When H2* on Ru(0001) at an acac precoverage of 2.5 nm⁻² (1.59 nm² cell, acac: acetylacetonate) is calculated with r²SCAN+rVV10//rev-vdW-DF2 (remark: the same calculation in rev-vdW-DF2 missed its lab check on clean surfaces; it may split as it lands; the clean surface's cell may differ in width), the change in adsorption energy from the clean surface (positive if weaker) is 0.12 eV.

We ran scalar-relativistic MP2 on an isolated pair of neutral V and Ta atoms (lowest electronic state found, spin-unrestricted) (remark: less sure, as one determinant describes the pair poorly; unlike r2SCAN's) and found that its net number of unpaired spins (1.5 Å apart) is 0.00, its net number of unpaired spins (1.8 Å apart) is 2 and its net number of unpaired spins (2 Å apart) is 2.

We ran HSE06-D3(BJ)//r²SCAN+rVV10 on the reaction Al* + 3 F* + 3 Hacac(g) → Al vacancy + Al(acac)3(g) + 3 HF(g) at a top Al atom (originally bonded to 3 O and 3 F) on fluorinated α-Al2O3(0001), θ(F) = 15.3 nm⁻² (1.37 nm² cell) (remark: r2SCAN+rVV10 missed its lab check on which materials etch) and found that its overall reaction energy per atom removed is 3.43 eV.

When a C atom (in a molecule with no bond to the surface; bonded to 2 O and C) of intact adsorbed EtCOOH on α-cristobalite SiO2(101) surface with 4.9 single silanol groups per nm² (coverage 0.61 per nm²) is calculated with HSE06 ΔSCF on r²SCAN+rVV10 geometries (remark: its lab check passed, but had no case like this), the core-level C 1s binding energy (from the vacuum level of the adsorbate-free surface, calibrated to one measured line) is 295.13 eV.

When an O atom (bonded to 2 In and 1 Zn at 1.86 to 2.09 Å) in amorphous InGaZnO4 of low density (5.24 g/cm³) (defect-free, quenched sample 4) is calculated with r²SCAN (remark: such values missed their lab check; a learned potential made the glass), the quadrupole coupling C_Q of ¹⁷O is -4.99 MHz and the field-gradient asymmetry η is 0.82.

We ran r²SCAN on an interstitial O2 molecule in a-InGaZnO of composition In:Ga:Zn = 2:1:2 (at a site beside a void where it rests at charge 0 as a triplet O2 molecule, with O bonded to Zn at 2.45 Å, and O bonded to no metal, Fermi level at the conduction band minimum, against O2 gas) (remark: a learned potential made the glass; not checked against measurements, and a related check on crystals missed; without dispersion; one site in one model; includes a lasting rearrangement of the glass) and found that its formation energy (charge 0) is 1.03 eV.

We ran transition-state theory with Eckart tunneling on CCSD(T)//ωB97X-D3(BJ) on the protonolysis reaction TiI4(g) + CH3OH(g) → Ti(CH3O)I3(g) + HI(g) (remark: the same calculation in ωB97M-V missed its lab check on rates; its basis overbinds saddles with such heavy atoms, so the barrier is probably too low) and found that its log10 of the rate constant in cm³ molecule⁻¹ s⁻¹ (100 °C, high-pressure limit) is -16.8, its log10 of the rate constant in cm³ molecule⁻¹ s⁻¹ (200 °C, high-pressure limit) is -16.0, its log10 of the rate constant in cm³ molecule⁻¹ s⁻¹ (300 °C, high-pressure limit) is -15.4 and its log10 of the rate constant in cm³ molecule⁻¹ s⁻¹ (400 °C, high-pressure limit) is -15.0.

We ran r²SCAN+rVV10 on polar orthorhombic (Pca21) HfO2 with Al on 3.12% of the cation sites and Ta on 3.12% of the cation sites (stress-free, one quasi-random Hf30AlTaO64 cell, uniform polarization reversal with the polar and spacer layers swapping roles) and found that its volume per cation site (at the transition state) is 34.81 Å³ and its theoretical band gap (at the transition state) is 4.6 eV.

We ran HSE on the Cu_{Hf} defect in monoclinic HfO2 (net spin 2 μB at charge -1 and 1 μB at charge -2, in a metastable form at charge -1) (remark: from an extrapolated curve; such values missed their lab check) and found that its relaxation energy (charge -1, from the geometry of charge -2) is 1.19 eV and its Huang Rhys factor (charge -1, from the geometry of charge -2) is 37.

We ran binary-encounter-Bethe (BEB) theory on Hartree-Fock orbitals with an ωB97M-V threshold on gaseous ZrCl(OMe)3 (name: chlorotrimethoxozirconium) (remark: not checked against measurements; Hartree-Fock's electronic state may differ from DFT's) and found that its electron-impact ionization rate coefficient (Maxwellian electrons, kT = 2 eV) is 3.4e-16 m³/s, its electron-impact ionization rate coefficient (Maxwellian electrons, kT = 3 eV) is 3.1e-15 m³/s, its electron-impact ionization rate coefficient (Maxwellian electrons, kT = 5 eV) is 2.2e-14 m³/s and its electron-impact ionization rate coefficient (Maxwellian electrons, kT = 10 eV) is 1.2e-13 m³/s.

When the reaction N-H* + MoO2Cl2 → N-MoO2Cl* + HCl at a full inhibitor layer of butanoic acid (bound by nPrCOOH + NH2* → C4H7O2* + NH3; 4.3 per nm²), less one molecule per cell, on amorphous Si3N4 with 4.3 NH2 and 4.3 NH per nm² (1.16 nm² cell) is calculated with r²SCAN+rVV10 (remark: one patch of a glass that a learned potential made; the slab has a lower form), the reacting Mo-N distance at the transition state is 2.03 Å, the reacting N-H distance at the transition state is 1.42 Å, the reacting Mo-Cl distance at the transition state is 3.54 Å and the reacting H-Cl distance at the transition state is 1.50 Å.

When the reaction CH2C* + O* → CHC* + OH* on the Mo(110) surface is calculated with RPBE//rev-vdW-DF2 (remark: not checked against measurements), the reaction energy (each species adsorbed separately) is 0.23 eV.

We ran DLPNO-CCSD(T)/CBS//B3LYP-D4 plus ωB97M-V/SMD solvation on aqueous Si-N acid hydrolysis of Si(NHSiH3)3-NH2 (SiN cluster model) with H3O⁺ (3 further explicit waters, etchant at 1 mol/L, associative path) (remark: this method missed its lab check; ωB97M-V's Si-N barriers are far below those from measured etch rates) and found that its Gibbs energy barrier at 25 °C (largest rise from the reactants or any minimum reached first) is 39.4 kJ/mol and its log10 of the Eyring rate per bond in s⁻¹ (25 °C, 1 mol/L of etchant) is 5.9.

When polar orthorhombic (Pca21) ZrO2 with La on 3.12% of the cation sites and Nb on 3.12% of the cation sites (stress-free, one quasi-random Zr30LaNbO64 cell, single domain, axis 1 the long one and 3 along the polarization as counted from fluorite) is calculated with r²SCAN (remark: not checked against measurements), the piezoelectric constant d33 is -2.2 pm/V, the piezoelectric constant d31 is -5.6 pm/V, the piezoelectric constant d32 is -2.6 pm/V, the piezoelectric constant d15 is -4.3 pm/V, the piezoelectric constant d24 is 9.5 pm/V and the piezoelectric constant d33,f of a clamped film (along c) is -4.53 pm/V.

We ran r²SCAN on As substituting for Si at the Σ13 (510)[001] symmetric tilt grain boundary in diamond-cubic Si (most stable site, charge 0, one solute atom per 1.51 nm²) (remark: a carrier is delocalized, so it depends on the cell's size) and found that its shortest As-Si distance from the solute is 2.37 Å, its Bader charge of the As solute is -1.17 e and its Voronoi volume of the As solute is 21.5 Å³.

When the gas-phase reaction MoCl5 + B(OH)(OSiH3)2 → Mo(OB(OSiH3)2)Cl4 + HCl (second reactant: a molecular model of boron's hydroxyl; surface modeled: silica) is calculated with PBE0-D3(BJ)//ωB97X-D3(BJ) (remark: not checked against measurements), the reaction enthalpy at 298 K is -9.3 kJ/mol.

When the gas-phase dissociation MoF5Cl → MoF5 + Cl is calculated with ωB97M-V//ωB97X-D3(BJ) (remark: not checked against measurements), the bond dissociation energy at 0 K is 1.81 eV.

We ran PW6B95-D3(BJ)//ωB97X-D3(BJ) on the gas-phase silylation reaction MoF6 + Si2H6 → Mo(SiH3)F5 + SiH3F (remark: not checked against measurements) and found that its activation enthalpy at 298 K (from separated reactants, singlet path) is 143.5 kJ/mol.

We ran r²SCAN+rVV10 on the reaction [C5H9O2]* + HfCl4 → Cl* + [C5H9O2]HfCl3* at a full inhibitor layer of pivalic acid (bound by tBuCOOH → C5H9O2* + ½ H2; 3.4 per nm²) on clean Cu(111) (1.48 nm² cell) and found that its Bader charge of the reacting Cu atom at the transition state is 0.15 e, its Bader charge of the reacting O atom at the transition state is -1.29 e, its Bader charge of the reacting Hf atom at the transition state is 2.49 e and its Bader charge of the reacting Cl atom at the transition state is -0.63 e.

When the reaction RuO4 → RuO3* + O* at a full inhibitor layer of N,N-dimethylaniline (bound by PhNMe2 → C8H10N* + ½ H2; 2.2 per nm²), less one molecule per cell, on bare TiN(100) (1.78 nm² cell, gas at 10 Pa) is calculated with transition-state theory on optB88-vdW//r²SCAN+rVV10 (remark: not checked against measurements; from a constrained structure, not a true saddle; its electronic state is in doubt; with estimated vibrations), the log10 of the reaction probability per collision (250 °C) is 0.0.

We ran B2GP-PLYP-D3(BJ)//ωB97X-D3(BJ) on the RuH2⁻ + Cl dissociation channel of electron attachment to an isolated RuH2Cl molecule (remark: not checked against measurements; a species has a lower, rearranged form) and found that its thermochemical threshold energy at 0 K is 2.43 eV.

We ran B2GP-PLYP-D3(BJ)//ωB97X-D3(BJ) on the dissociation of an isolated SiFCl3 molecule into SiFCl2 and Cl⁻ upon capture of a free electron (remark: not checked against measurements) and found that its thermochemical threshold energy at 0 K is 1.21 eV.

When the dissociation of adsorbed SiClN(CH3)2 into adsorbed SiN(CH3)2 and Cl on the Co/Si-terminated CoSi(100) surface is calculated with r²SCAN+rVV10//rev-vdW-DF2 (remark: the same calculation in rev-vdW-DF2 missed its lab check; the saddle has no imaginary mode on a rigid slab; an earlier saddle may be higher; the slab's lower magnetic state isn't used), the activation barrier from the adsorbed reactant is 0.55 eV.

When C54 TiSi2(001) under a thin melt-quenched TiN layer (layer of 45 atoms per nm², mean of 2 samples, 157 Å² surface cell, with a the shortest axis and c the longest) is calculated with r²SCAN (remark: a learned potential made the layer; the bare face reconstructs in this cell), the mean Si-Ti bond length between added atoms and the substrate is 2.62 Å, the mean Ti-N bond length between added atoms and the substrate is 2.09 Å and the mean Ti-Ti bond length between added atoms and the substrate is 3.01 Å.